Q: What does r2SCAN on r2SCAN+rVV10 geometries give for a surface Zn atom (bonded to 4 O; 1.2 Å below the adsorbate-free surface's top heavy atom; one of 2 alike) beside intact adsorbed ClF3 on hydroxylated wurtzite ZnO(0001) with a bridging OH density of 5.6 × 10¹⁴ cm⁻² (adsorbed at an areal density of 0.92/nm²) (remark: the slab has an unscreened polarization field; partly dissociated, with a bond stretched by over 18%; at best metastable, as a reacted form is lower; a bond of the surface opens)?
A: The Bader charge on Zn in the ground state is 1.32 e, the Bader atomic charge q(Zn) in the core-hole final state, hole charge counted is 1.88 e and the initial-state Zn 2p3/2 CLS range over like atoms (max − min) is 0.14 eV.

Q: What does r²SCAN give for (100) cleavage through a layer of substitutional Zn on Cu sites in cubic Cu (copper) (Fm-3m) (1 Zn per 4 primitive in-plane unit cells (planar density 3.92 × 10¹⁴ cm⁻²), electrically neutral cell, fracture plane between layers 1.79 Å apart, Zn inside the crystal before fracture)?
A: The partial charge on zinc from Bader analysis is 0.27 e, the closest Zn-Cu contact is 2.527 Å and the out-of-plane expansion at the sheet is 0.08 Å.

Task: estimate the r²SCAN result for an additional zinc atom in the amorphous Ta75Si25 matrix (seeded in the largest open-volume sites and relaxed, site-averaged) (remark: a learned potential made the glass).
Answer: Bader charge of Zn at its equilibrium site -0.69 e, Bader volume of Zn at its equilibrium site 13.8 Å^3, Zn magmom, relaxed site 0 μ_B and distance from Zn to its nearest neighbor at rest 2.39 Å

Q: What does r2SCAN+rVV10 give for one Zn atom on free-standing monolayer 1H-MoTe2 with one Te vacancy in the upper face (where it lands from below)?
A: The atoms-in-molecules (AIM) charge on Zn is 0.04 e, the Hirshfeld spin moment of Zn is 0.00 μ_B, the total magnetisation is 0.0 μ_B and the shortest Zn–Te distance d_min is 3.45 Å.